DFT results

With rev-vdW-DF2, we obtain for Hf(CpH)(NH2) adsorbed on Hf/N-terminated HfN(100) a nearest-neighbour Hf_ads–N_surf distance of 2.13 Å, a minimum Hf-Hf bond length between adsorbate and surface of 3.12 Å, a nearest-neighbour C_ads–Hf_surf distance of 2.47 Å, a nearest-neighbour N_ads–Hf_surf distance of 2.30 Å, a length of the longest Hf-C bond within the adsorbed species of 2.46 Å and a longest carbon-carbon bond length in the adsorbate of 1.55 Å.